DFT results

| compound | space group | case | theory | remark | theoretical band gap [eV] | observed |
|---|---|---|---|---|---|---|
| orthorhombic YFeO3 | Pnma | (001) surface, 7.7 Å film | HSE06 hybrid DFT | doubtful: the run may have ended in a false, metastable or unconverged electronic or spin state | 2.11 | bulk YFeO3 (Pnma): band gap 2.58 eV |
| Bi2SeO6(110) | Ccce, orthorhombic | 10.7 Å film | HISS+SOC | - | 4.20 | - |
| Mo4Cr5 | I4/mmm, tetragonal | - | HSE06 hybrid DFT | - | 0.00 | - |
| K2AuAgO4(010) | Amm2, orthorhombic | 4.3 Å film | HSE06 hybrid DFT | - | 2.53 | - |
| TiTa6W5(001) | Immm, orthorhombic | 6.8 Å film | HISS | - | 0.00 | - |
| Y3RuAl3Sn2 | P-62m, hexagonal | - | HSE03 | - | 0.00 | - |
| ScCoFeGe2 | I-4m2, tetragonal | - | r2SCAN meta-GGA | - | 0.00 | - |
| CuZnBi | F-43m | (110) surface, 6.6 Å film | HSE06 hybrid DFT | - | 0.00 | - |
| LaIr4Ge6(001) | I-42m, tetragonal | 13.4 Å film | HSE06 hybrid DFT | - | 0.00 | - |
| InSn3(100) | I4/mmm, tetragonal | 7.0 Å film | HISS | - | 0.00 | - |
| beta-bismuth iron oxide(001) | Pnma, orthorhombic | 5.4 Å film | DFT (PBEsol) | not the ground state; doubtful: the gap is so narrow that the bands may be crossed or inverted | 0.03 | - |
| AgMnBr3 | C2/m, monoclinic | - | HSE06 hybrid DFT | - | 3.28 | - |
| Pt5Al(100) | C2/m, monoclinic | 22.9 Å film | HSE06 hybrid DFT | - | 0.00 | - |
| Sr2Ti2Bi2OF2 | I4/mmm | - | DFT-LDA | - | 0.00 | - |
| Ba2IrNiZn6(10-10) | R-3m, rhombohedral | 7.6 Å film | HISS | - | 0.00 | - |
| LaYBi | P4/nmm | (100) surface, 6.9 Å film | r2SCAN+SOC | - | 0.00 | - |
| Nb3Ru4Al(110) | P4/mmm, tetragonal | 8.7 Å film | HSE06 hybrid DFT | - | 0.00 | - |
| FeCo2Pt(110) | P4mm, tetragonal | 3.7 Å film | HSE06 hybrid DFT | - | 0.00 | - |
| In3Ga2As4Sb | Cm | - | HSE06 hybrid DFT | - | 0.48 | - |
| TaMo | P4/nmm, tetragonal | - | DFT-LDA | - | 0.00 | - |
| Hg2NbF6(10-10) | P-31m, trigonal | 4.3 Å film | r2SCAN meta-GGA | - | 0.00 | - |
| HfPtPdCu(100) | I-4m2, tetragonal | 4.0 Å film | DFT (PBEsol) | - | 0.00 | - |
| AgAuPdSn(11-20) | P3m1, trigonal | 7.7 Å film | HSE03 | - | 0.00 | - |
| Y2NiZn | Fm-3m, cubic | - | DFT-LDA | - | 0.00 | - |